Computed values

Compound, System, Theory, Remark, Initial-state Ga 1s core-level shift (CLS) from the mean Ga binding energy in the defect-free film [eV], Initial-state Ga 1s core-level shift (CLS) from the same atom's binding energy in the pristine structure [eV]
amorphous InGaZnO4, "Ga atom (bonded to 4 O; 3.72 Å from the defect) at an O vacancy holding one H (charge +1; as H on metal; the missing O was bonded to 2 Ga and 2 Zn; nearest metals Zn at 1.7 Å, Ga at 1.7 Å, Ga at 2.3 Å, Zn at 2.6 Å and Zn at 3.6 Å)", r²SCAN, "not checked against measurements; a learned potential made the glass; without the cell's charged background, about 0.2 eV higher per unit of positive charge; with the core hole its sign may differ", 0.44, 0.16
amorphous Ga-Zn mixed oxide with a molar Ga-to-Zn ratio of 5:1, "Ga atom (bonded to 4 O; to 5 O without the defect; 3.00 Å from the defect) at interstitial H (charge -1; as H on metal; nearest metals Ga at 1.6 Å, Ga at 2.5 Å, Ga at 2.8 Å, Ga at 3.0 Å and Ga at 3.3 Å)", r²SCAN, "not checked against measurements; a learned potential made the glass; usually not the lowest form at this charge; without the cell's charged background, about 0.2 eV higher per unit of positive charge; with the core hole its sign may differ", -0.10, 0.14